Calculated properties

- Hf2Ta2NbC5 (I4/mmm), neutral point defect V_Ta, 50-site supercell: DFT (r2SCAN) mean outward shift of the defect site's first shell of neighbours 0.087 Å, largest shift of a host atom 0.175 Å
- InGa4P5 (R3m), neutral Ga vacancy (site 2 of 4), 30-atom cell: DFT (PBEsol) mean outward shift of the defect site's first shell of neighbours -0.162 Å, largest shift of a host atom 0.203 Å
- Ti2MnPt2PdAl2 (P-4m2), neutral point defect Pt_Pd, 32-site supercell: DFT (PBEsol) mean outward shift of the defect site's first shell of neighbours -0.001 Å, largest shift of a host atom 0.029 Å
- WMo2VTe8 (Pmm2), neutral antisite vanadium on the tellurium sublattice (site 2 of 4), 24-site supercell: r2SCAN+rVV10 mean outward shift of the defect site's first shell of neighbours 0.014 Å, largest shift of a host atom 0.055 Å
- Ga7P6Sb (R3m), neutral point defect V_P (site 4 of 6), 42-site supercell: DFT (r2SCAN) mean outward shift of the defect site's first shell of neighbours -0.211 Å, largest shift of a host atom 0.426 Å
- Cd2HgTe3 (C2), neutral point defect Hg_Te (3-fold site), 24-site supercell: DFT (r2SCAN) mean outward shift of the defect site's first shell of neighbours 0.064 Å, largest shift of a host atom 0.967 Å
- LaPdHg (P31m), neutral point defect Hg_Pd (next to 6 Hg and 3 La), 27-site supercell: DFT (r2SCAN) mean outward shift of the defect site's first shell of neighbours 0.084 Å, largest shift of a host atom 0.116 Å
- InGa3Sb4 (R3m), neutral point defect V_Sb (site 1 of 8), 48-site supercell: DFT (PBEsol) mean outward shift of the defect site's first shell of neighbours -0.651 Å, largest shift of a host atom 1.308 Å
- Ba2ZrPdO6 (Fm-3m), neutral point defect V_O, 40-site supercell: DFT (r2SCAN) mean outward shift of the defect site's first shell of neighbours -0.089 Å, largest shift of a host atom 0.224 Å
- Cd2Zn4S3Te3 (P3m1), neutral point defect V_Te (site 3 of 3), 48-site supercell: DFT (r2SCAN) mean outward shift of the defect site's first shell of neighbours -0.300 Å, largest shift of a host atom 0.551 Å
- Al5As4Sb (Cm), neutral point defect V_As (site 4 of 4), 50-site supercell: DFT (r2SCAN) mean outward shift of the defect site's first shell of neighbours -0.190 Å, largest shift of a host atom 0.698 Å
- cubic Laves phase CaRh2, neutral point defect V_Ca, 24-site supercell: DFT (r2SCAN) mean outward shift of the defect site's first shell of neighbours -0.025 Å, largest shift of a host atom 0.359 Å
- MgCu4Sn-type MgYNi4, neutral point defect Ni_Y, 24-site supercell: DFT (r2SCAN) mean outward shift of the defect site's first shell of neighbours -0.104 Å, largest shift of a host atom 0.270 Å
- VCr2Mn (F-43m), neutral Cr vacancy (next to 4 Cr and 4 V), 32-atom cell: DFT (r2SCAN) (remark: doubtful) mean outward shift of the defect site's first shell of neighbours -0.015 Å, largest shift of a host atom 0.037 Å
- CuGaBr4 (I-4), neutral point defect V_Ga, 30-site supercell: hybrid DFT (HSE06) mean outward shift of the defect site's first shell of neighbours -0.043 Å, largest shift of a host atom 0.568 Å
- CsKCd2P2 (P-3m1), neutral Cs vacancy, 24-atom cell: DFT (r2SCAN) mean outward shift of the defect site's first shell of neighbours 0.006 Å, largest shift of a host atom 0.102 Å
- InCoTiS3 (P21/m), neutral point defect In_Co, 36-site supercell: DFT (r2SCAN) mean outward shift of the defect site's first shell of neighbours 0.187 Å, largest shift of a host atom 0.270 Å
- ScTiN (Pnma), neutral point defect Sc_Ti, 24-site supercell: DFT (r2SCAN) mean outward shift of the defect site's first shell of neighbours 0.042 Å, largest shift of a host atom 0.059 Å
- YCu3Al2 (Cmmm), neutral Y-on-Cu antisite (12-fold site), 36-atom cell: DFT (r2SCAN) mean outward shift of the defect site's first shell of neighbours 0.109 Å, largest shift of a host atom 0.202 Å
- RbNaPtAs2 (C2/c), neutral point defect V_Na, 30-site supercell: DFT (r2SCAN) mean outward shift of the defect site's first shell of neighbours 0.047 Å, largest shift of a host atom 0.275 Å
- LaRhPdGa2 (P4/nmm), neutral Pd-on-Rh antisite, 30-atom cell: DFT (r2SCAN) mean outward shift of the defect site's first shell of neighbours 0.031 Å, largest shift of a host atom 0.043 Å
- CuZnRhO4 (Imma), neutral point defect V_Zn, 28-site supercell: DFT (r2SCAN) mean outward shift of the defect site's first shell of neighbours 0.108 Å, largest shift of a host atom 0.117 Å
- WMo3S4Se4 (P-6m2), neutral point defect Se_Mo (next to 6 S), 36-site supercell: r2SCAN+D3(BJ) mean outward shift of the defect site's first shell of neighbours 0.129 Å, largest shift of a host atom 0.175 Å
- HfZrSn2S8 (I-4m2), neutral point defect V_Sn (site 1 of 2), 24-site supercell: hybrid DFT (HSE06) mean outward shift of the defect site's first shell of neighbours 0.110 Å, largest shift of a host atom 0.373 Å
- AgCu8Sn3 (C2), neutral point defect Ag_Sn (next to 12 Cu), 48-site supercell: DFT (r2SCAN) mean outward shift of the defect site's first shell of neighbours -0.020 Å, largest shift of a host atom 0.090 Å
- HfSnSe2Te2 (P-3m1), neutral Te-on-Sn antisite, 24-atom cell: r2SCAN+D3(BJ) mean outward shift of the defect site's first shell of neighbours 0.075 Å, largest shift of a host atom 0.075 Å
- WMoSSe3 (P21/m), neutral point defect S_W, 24-site supercell: r2SCAN+D3(BJ) mean outward shift of the defect site's first shell of neighbours 0.173 Å, largest shift of a host atom 0.590 Å
- SrMgRh2Ge2 (P4mm), neutral point defect V_Rh, 24-site supercell: DFT (r2SCAN) mean outward shift of the defect site's first shell of neighbours -0.187 Å, largest shift of a host atom 0.239 Å
- Pd8Au (I4/mmm), neutral point defect V_Pd (next to 2 Au and 10 Pd), 27-site supercell: DFT (r2SCAN) mean outward shift of the defect site's first shell of neighbours -0.039 Å, largest shift of a host atom 0.066 Å
- CaPd2Sn (Pmmn), neutral point defect V_Pd, 32-site supercell: DFT (r2SCAN) mean outward shift of the defect site's first shell of neighbours -0.026 Å, largest shift of a host atom 0.126 Å
- TiAl7 (Fm-3m), neutral point defect V_Al (next to 12 Al), 32-site supercell: DFT (r2SCAN) mean outward shift of the defect site's first shell of neighbours -0.011 Å, largest shift of a host atom 0.011 Å
- V2Ru3Ir3 (Pm), neutral point defect v_Ir (site 2 of 3), 32-site supercell: DFT (r2SCAN) mean outward shift of the defect site's first shell of neighbours -0.017 Å, largest shift of a host atom 0.071 Å